Simulation summary

Q: What does ωB97M-V//ωB97X-D3(BJ) give for Cl atom loss from gaseous InClBr to form InBr (remark: not checked against measurements)?
A: The ΔE$_{diss}$(0 K) is 1.93 eV.

Task: estimate the PBE0-D3(BJ)//ωB97X-D3(BJ) result for the gas-phase dissociation LaOBr → LaO + Br (remark: not checked against measurements).
Answer: ΔE$_{diss}$(0 K) 4.30 eV